crystal  space group  case  functional  result
orthorhombic intermetallic TiMoCo<sub>5</sub>Pt  Pmm2  -  PET-OMat-S (machine-learned potential)  minimum optical phonon frequency ω<sub>min</sub> at the Γ point (imaginary modes negative) 122.0 cm-1
cubic intermetallic YGa<sub>3</sub>  Pm-3m  ε<sub>biax</sub> = -1% in the (001) plane  PET-MAD-S 1.6 (machine-learned potential)  minimum optical phonon frequency ω<sub>min</sub> at the Γ point (imaginary modes negative) 50.97 cm-1
trigonal Ba<sub>3</sub>CaPb<sub>2</sub>O<sub>9</sub> (barium calcium lead oxide)  P-3m1  -  MACE-MPA-0 (machine-learned potential)  minimum optical phonon frequency ω<sub>min</sub> at the Γ point (imaginary modes negative) -122.0 cm-1
orthorhombic ordered Cu<sub>2</sub>CdSi<sub>0.5</sub>Ge<sub>0.5</sub>S<sub>4</sub>  Amm2  -  SevenNet-l3i5 (machine-learned potential)  minimum optical phonon frequency ω<sub>min</sub> at the Γ point (imaginary modes negative) 49.80 cm-1
tetragonal CaCoNiSi<sub>2</sub> (calcium cobalt nickel silicide)  P4<sub>2</sub>/mmc  -  MACE-MPA-0 (machine-learned potential)  minimum optical phonon frequency ω<sub>min</sub> at the Γ point (imaginary modes negative) 97.42 cm-1
monoclinic AuNiS<sub>2</sub> (gold nickel sulfide)  C2/c  -  MACE-MPA-0 (machine-learned potential)  minimum optical phonon frequency ω<sub>min</sub> at the Γ point (imaginary modes negative) 46.17 cm-1
rhombohedral intermetallic Mg<sub>3</sub>VRh<sub>4</sub>  R-3m  -  SevenNet-0 (machine-learned potential)  minimum optical phonon frequency ω<sub>min</sub> at the Γ point (imaginary modes negative) 91.48 cm-1
monoclinic H<sub>8</sub>NC<sub>3</sub>Cl  P2<sub>1</sub>/c  +2.4% axial strain in the [010] direction  DFT-r2SCAN  minimum optical phonon frequency ω<sub>min</sub> at the Γ point (imaginary modes negative) 34.84 cm-1; orientationally averaged electronic relative permittivity ε<sub>r</sub>,∞ 2.433; zero-frequency electronic refractive index (directional average) 1.560
NbRu5Si4  P4/mmm  -  DFT-PBEsol  minimum optical phonon frequency ω<sub>min</sub> at the Γ point (imaginary modes negative) 41.85 cm-1
ZnSnBr6  R-3  -  BLYP  minimum optical phonon frequency ω<sub>min</sub> at the Γ point (imaginary modes negative) 21.97 cm-1
tetragonal Fe<sub>5</sub>Ga<sub>4</sub>Si (iron gallium silicide)  P4/mmm  -  DFT-PBEsol  minimum optical phonon frequency ω<sub>min</sub> at the Γ point (imaginary modes negative) 86.50 cm-1
L12 AgCu3  Pm-3m  -  DFT-PBEsol  minimum optical phonon frequency ω<sub>min</sub> at the Γ point (imaginary modes negative) 132.2 cm-1
hexagonal Au<sub>6</sub>In<sub>2</sub>SnSb (gold indium tin antimonide)  P-6m2  -  PET-OMat-S (machine-learned potential)  minimum optical phonon frequency ω<sub>min</sub> at the Γ point (imaginary modes negative) -40.28 cm-1
hexagonal CrP<sub>2</sub> (chromium phosphide)  P-6m2  -  vdW-DF  minimum optical phonon frequency ω<sub>min</sub> at the Γ point (imaginary modes negative) 283.4 cm-1
orthorhombic intermetallic CoCu  Amm2  -  PET-OMat-S (machine-learned potential)  minimum optical phonon frequency ω<sub>min</sub> at the Γ point (imaginary modes negative) 92.44 cm-1
tetragonal intermetallic MgScGa<sub>6</sub>  P4/mmm  -  DFT-PBEsol  minimum optical phonon frequency ω<sub>min</sub> at the Γ point (imaginary modes negative) 68.32 cm-1
rhombohedral intermetallic USn  R-3m  +2.4% axial strain in the [0001] direction  SOGGA  minimum optical phonon frequency ω<sub>min</sub> at the Γ point (imaginary modes negative) 59.23 cm-1
tetragonal intermetallic W<sub>2</sub>CrMo  P4/mmm  -  MACE-MPA-0 (machine-learned potential)  minimum optical phonon frequency ω<sub>min</sub> at the Γ point (imaginary modes negative) 129.7 cm-1
RbLiSe  P4/nmm  -2.4% uniaxial strain along [100]  PET-OMat-S+D3(BJ) (machine-learned potential)  minimum optical phonon frequency ω<sub>min</sub> at the Γ point (imaginary modes negative) 71.24 cm-1
rhombohedral PrAuO<sub>3</sub> (praseodymium gold oxide)  R-3c  -  SevenNet-0 (machine-learned potential)  minimum optical phonon frequency ω<sub>min</sub> at the Γ point (imaginary modes negative) -145.1 cm-1
orthorhombic Fe<sub>2</sub>NiAl<sub>2</sub>B<sub>2</sub> (iron nickel aluminum boride)  Cmmm  -  SevenNet-l3i5 (machine-learned potential)  minimum optical phonon frequency ω<sub>min</sub> at the Γ point (imaginary modes negative) 104.8 cm-1
tetragonal intermetallic V<sub>4</sub>Mo<sub>3</sub>Ru  P4/mmm  -  PET-OMat-S (machine-learned potential)  minimum optical phonon frequency ω<sub>min</sub> at the Γ point (imaginary modes negative) 69.57 cm-1
Sc3CoAg2  Cmmm  -  DFT (LDA)  minimum optical phonon frequency ω<sub>min</sub> at the Γ point (imaginary modes negative) 49.56 cm-1
hexagonal MgCdZnTe<sub>3</sub> (magnesium cadmium zinc telluride)  P6<sub>3</sub>mc  -  MACE-MPA-0 (machine-learned potential)  minimum optical phonon frequency ω<sub>min</sub> at the Γ point (imaginary modes negative) 18.73 cm-1
As<sub>5</sub>P  -  two-dimensional crystal  DFT-PBEsol  minimum optical phonon frequency ω<sub>min</sub> at the Γ point (imaginary modes negative) -56.27 cm-1
Co2AlCu  P4mm  -  DFT (LDA)  minimum optical phonon frequency ω<sub>min</sub> at the Γ point (imaginary modes negative) 177.5 cm-1
Ti4Mo3  I4/mmm  -  PET-OMat-S (machine-learned potential)  minimum optical phonon frequency ω<sub>min</sub> at the Γ point (imaginary modes negative) 42.56 cm-1
tetragonal intermetallic FePt<sub>3</sub>Ni<sub>12</sub>  P4/mmm  -  EAM (force field)  minimum optical phonon frequency ω<sub>min</sub> at the Γ point (imaginary modes negative) 63.65 cm-1
tetragonal intermetallic Ni<sub>5</sub>Sn<sub>2</sub>  P4/mmm  -  DFT-PBEsol  minimum optical phonon frequency ω<sub>min</sub> at the Γ point (imaginary modes negative) 100.2 cm-1
TiTaIrRu5  Pmm2  -  PET-OMat-S (machine-learned potential)  minimum optical phonon frequency ω<sub>min</sub> at the Γ point (imaginary modes negative) 98.72 cm-1
monoclinic B<sub>7</sub>N<sub>2</sub>P<sub>2</sub>As<sub>3</sub>  Cm  -  DFT-PBEsol  minimum optical phonon frequency ω<sub>min</sub> at the Γ point (imaginary modes negative) -50.80 cm-1
rhombohedral Sr<sub>2</sub>TeBr<sub>2</sub>  R-3m  -  rev-vdW-DF2  minimum optical phonon frequency ω<sub>min</sub> at the Γ point (imaginary modes negative) 55.06 cm-1